Simulation summary

r²SCAN predicts that a Ga atom (bonded to 4 O; 3.68 Å from the defect) at an O vacancy (charge 0; the missing O was bonded to 1 In, 1 Ga and 2 Zn; nearest metals In at 1.7 Å, Zn at 1.9 Å, Zn at 2.2 Å, Ga at 2.6 Å and In at 3.6 Å) in a-InGaZnO (In:Ga:Zn = 3:2:1) (remark: not checked against measurements; a learned potential made the glass; includes a lasting rearrangement of the glass; with the core hole its sign may differ) has an initial-state Ga 1s binding-energy shift (relative to its element's mean in the defect-free film) of 0.33 eV and an initial-state Ga 1s binding-energy shift (relative to the same atom without the defect) of -0.12 eV.